* WH$_{4}$Cl···AlH$_{2}$Cl product complex formed by gas-phase ligand exchange between WH$_{3}$Cl$_{2}$ and AlH$_{3}$, doublet state: PBE0-D3(BJ)//ωB97X-D3(BJ) (remark: not checked against measurements; strong spin-orbit coupling is left out) enthalpy at 298 K with respect to the infinitely separated reactants -203.4 kJ mol⁻¹
* gas-phase dissociation La(NH2)(NMe2)2 → La(NMe2)2 + NH2: r2SCAN-D4//ωB97X-D3(BJ) (remark: not checked against measurements) bond cleavage energy at 0 K 3.77 eV
* amorphous Al2O3 on amorphous In3GaZn2O8, added S atom (bonded to 2 O at 1.64 to 1.66 Å with an angle of 98°; 1.3 Å into the amorphous In3GaZn2O8 from the interface) at an O vacancy with added S (charge +4; 1.3 Å into the amorphous In3GaZn2O8 from the interface) in a stack: HSE06 (remark: one small model of the interface; includes a wider rearrangement of the stack; atoms move off their sites; the passivant doesn't stay bonded at the defect) ground-state intrinsic atomic orbital (IAO) charge on the sulfur atom 0.77 e
* hydroxylated α-Al$_{2}$O$_{3}$(0001) slab carrying 15.3 bridging OH groups per square nanometer of surface, Cl atom (in Cl5Mo; bonded to Mo; accepting an H bond from O; one of 5 alike) of reacted MoCl5 (turned into Cl5HMoO (with OH from the slab, with no bond to the surface)), surface coverage 0.73 nm⁻²: r2SCAN ΔSCF on r2SCAN+rVV10 geometries (remark: not checked against measurements; other products may be lower) Cl 2p3/2 binding energy minus that of Cl bonded to H in gaseous HCl -4.83 eV, initial-state contribution to the Cl 2p3/2 core-level shift relative to Cl bonded to H in gas-phase HCl -2.00 eV, final-state effect on the Cl 2p3/2 core-electron binding energy shift from Cl bonded to H in gaseous HCl -2.83 eV
* zinc-blende ZnSe, Ti incorporated on the Zn sublattice, charge-state-specific ground-state geometry: HSE06 (remark: not checked against measurements) lowest principal elastic dipole moment at charge +1 and E$_{F}$ = E$_{v}$ (positive sign: defect expands the lattice) 3.3 eV, middle eigenvalue of the elastic dipole tensor, charge state +1, E$_{F}$ at the valence band maximum (positive for lattice expansion) 3.3 eV, maximum eigenvalue of the elastic dipole tensor P$_{ij}$ for q = +1 and E$_{F}$ = E$_{VBM}$ (positive = expansive) 4.1 eV
* rutile SnO$_{2}$, clean (110) surface, ordered monolayer of the thiol C11H22S (R-SH → RS* + H*, R = undec-10-enyl, H* on a surface anion): optB88-vdW on rev-vdW-DF2 geometries (remark: not checked against measurements; sensitive to the slab's thickness; a small difference, which magnifies errors) differential reaction energy per molecule from 2.33 to 3.11 molecules/nm² (negative = favorable) -2.6 eV, differential reaction energy per molecule from 3.11 to 4.66 molecules/nm² (negative = favorable) -1.3 eV
* the aqueous cleavage of the Si-O bond of Si(OH)3-OB(OH)2 (a cluster model of borosilicate glass) by HF with H3PO4, 3 further explicit waters, etchant at 1 mol/L, its parts already together, an alternative to the lowest path found, associative path: ωB97M-V/SMD//B3LYP-D4 (remark: this method missed its lab check) overall free-energy barrier ΔG‡ (25 °C, largest climb from the reactants or any earlier minimum) 66.2 kJ mol⁻¹
* an O vacancy with added F near the interface of SiO2 on relaxed Si0.25Ge0.75(001), 0.0 Å into the amorphous SiO2 from interface 1: r²SCAN (remark: one site in one model; its depth differs with its charge; the same calculation in HSE06 missed its lab check) ε(+1/0) − E$_{VBM}$, Si$_{0.25}$Ge$_{0.75}$ 0.16 eV, ε(0/-1) − E$_{VBM}$, Si$_{0.25}$Ge$_{0.75}$ 0.24 eV
* monolayer SiGeTe$_{2}$ in the SnS structure, Si and Te on top, Ge and Te at the bottom, in a form that is relaxed from a start with the two planes slid opposite ways, and the metals close together between the chalcogens, on the polar form's lattice: LDA (remark: not checked against measurements; the gap closes, so it's sensitive to the k-mesh) energy relative to the polar phase -117.70 meV per 4-atom cell
* cubic Y$_{2}$O$_{3}$, Ge incorporated on the Y sublattice, charge 0, spin 1/2, on the Y site with 6 O at a mean 2.28 Å, about C3 symmetry, nucleus: Y with 6 O at 2.24 to 2.35 Å, 3.79 Å from the atom with the most spin, mean of 3 alike: DD-PBE0 on HSE06 geometries (remark: this charge is never the stable one; the isotropic part lacks core polarization) isotropic HFCC of ⁸⁹Y -5.36 MHz, ⁸⁹Y dipolar hyperfine coupling constant T (A∥ = A$_{iso}$ + 2T) -0.61 MHz
* amorphous indium gallium zinc oxide with an atomic ratio of In:Ga:Zn = 2:1:3, O atom (bonded to 1 In, 1 Ga and 2 Zn; 2.36 Å from the defect) at an O vacancy holding two H (charge +2; as one H on metal and a hydroxyl; the missing O was bonded to 3 In and 1 Zn; nearest metals In at 2.1 Å, In at 2.1 Å, Zn at 2.5 Å, In at 2.6 Å and Zn at 3.2 Å): LAK on r2SCAN geometries (remark: such values missed their lab check; a learned potential made the glass) C_Q (e²qQ/h) of ¹⁷O 2.17 MHz
* thermal ALD of Cu on Cu(111) from Cu(P(CH3)3)Cp, then CH3CH2I, then H2, doses: 10 Pa for 2 s then 100 Pa for 10 s then 100 Pa for 10 s, with 5 s purges: a mean-field microkinetic model on optB88-vdW//rev-vdW-DF2 (worse than guessing on published processes) (remark: this model missed its lab check; the precursor already loosens a ligand as it lands; the model has no sink for the precursor's carbon, so any that stays limits growth; no growth of Cu; that may be false, as this functional puts deposition too far uphill) net Cu atom uptake per ALD cycle at 100 °C 0.13 atoms/nm²
* diffusion of the interstitial C in bulk RhAl: RPBE (remark: the same calculation in r2SCAN missed its lab check) migration activation energy 0.47 eV
* 1T-HfS$_{2}$-monolayer-supported In4 cluster, lowest-lying isomer found, unreacted with the support: r2SCAN+rVV10 (remark: this method missed its lab check; a larger cell may hold a lower, longer shape) binding energy per atom relative to isolated adatoms (positive = bound) -0.16 eV, detachment energy of one atom to an isolated adatom -0.27 eV, E$_{bind}$ per atom, free-atom reference (positive = stable) 2.10 eV, fragmentation energy, N → 2 + 2 atoms, both fragments adsorbed -0.29 eV
* gaseous GeH2(iPr), name: dihydrido(isopropyl)germanium: binary-encounter-Bethe (BEB) theory on G0W0 levels//ωB97X-D3(BJ) (remark: this method missed its lab check) peak electron-impact TICS 13.7 Å²
* amorphous In-Zn oxide (In:Zn = 5:1), In atom (bonded to 6 O at 2.09 to 2.35 Å), defect-free, quenched sample 7: HSE06 on r2SCAN geometries (remark: such values missed their lab check, which had only other elements; a learned potential made the glass) ¹¹⁵In nuclear quadrupole coupling constant (C_Q) -176 MHz